First-principles data

Calculations on orthorhombic BaSrLa₂Ag₈ (Immm, no. 71) with WC yield a density of states within about 0.4 eV of the Fermi level of 0.630 states/eV per atom. With HSE06, we obtain for tetragonal CaY₂Cu₂Au (I4mm, no. 107) (keeping the CaY₂Pt₂Au lattice) a density of states within about 0.4 eV of the Fermi level of 0.517 states/eV per atom. Calculations on orthorhombic CdSi (Cmcm, no. 63) with vdW-DF-cx yield a density of states within about 0.4 eV of the Fermi level of 0.348 states/eV per atom. Calculations on orthorhombic SrMgPdSn₂ (F222, no. 22) with r²SCAN yield a density of states within about 0.4 eV of the Fermi level of 0.416 states/eV per atom and a highest zone-centre vibration of the computed cell of 266.1 cm⁻¹. Calculations on orthorhombic Ba₂Mg₂Al₅Ga (C222, no. 21) with r²SCAN yield a density of states within about 0.4 eV of the Fermi level of 0.349 states/eV per atom, a highest zone-centre vibration of the computed cell of 321.1 cm⁻¹ and an energy of mixing from BaMgGa3 and BaMgAl3 in the I-4m2 structure of 17.02 meV/atom. With PBEsol, we obtain for YHf2Ir2 (Fmmm) a density of states within about 0.4 eV of the Fermi level of 0.783 states/eV per atom and a highest zone-centre vibration of the computed cell of 203.6 cm⁻¹. With SCAN, we obtain for cubic Au (Im3̄m, no. 229) a density of states within about 0.4 eV of the Fermi level of 0.268 states/eV per atom. With r²SCAN, we obtain for orthorhombic MnFeNiGa (Imm2, no. 44) a density of states within about 0.4 eV of the Fermi level of 0.649 states/eV per atom, a spin polarisation near the Fermi level of 51.52 %, a highest zone-centre vibration of the computed cell of 288.0 cm⁻¹ and a largest spin moment on one atom of 3.185 μB. Calculations on orthorhombic Cu₂GeSeTe₂ (Cmc2₁, no. 36) with LDA yield a density of states within about 0.4 eV of the Fermi level of 0.311 states/eV per atom. Calculations on trigonal ZrTiO₂ (P321, no. 150) with r2SCAN-L yield a density of states within about 0.4 eV of the Fermi level of 0.169 states/eV per atom and an energy of mixing from TiO and ZrO in the P-62m structure of 38.75 meV/atom. Calculations on monoclinic CoPt₂Cu (C2/m, no. 12) with HSE06 yield a density of states within about 0.4 eV of the Fermi level of 0.352 states/eV per atom, a spin polarisation near the Fermi level of -20.71 % and a largest spin moment on one atom of 2.341 μB. With SCAN+rVV10, we obtain for cubic PdAlSn (F4̄3m, no. 216) a density of states within about 0.4 eV of the Fermi level of 0.311 states/eV per atom. With N12, we obtain for monoclinic AuSn₂Bi₃ (Cc, no. 9) a density of states within about 0.4 eV of the Fermi level of 0.271 states/eV per atom. Calculations on orthorhombic La₂Cu (Pnnm, no. 58) with r²SCAN yield a density of states within about 0.4 eV of the Fermi level of 1.447 states/eV per atom, a Drude plasma energy (mean over directions) of 2.550 eV and a resistivity times mean free path, ρλ (mean over directions) of 19.06 10⁻¹⁶ Ω m². Calculations on tetragonal Ir₄Pd₂In₅Ga (I4/mmm, no. 139) with SCAN yield a density of states within about 0.4 eV of the Fermi level of 0.232 states/eV per atom. Calculations on Pt2In (P-1) with r²SCAN yield a density of states within about 0.4 eV of the Fermi level of 0.363 states/eV per atom and a highest zone-centre vibration of the computed cell of 182.0 cm⁻¹.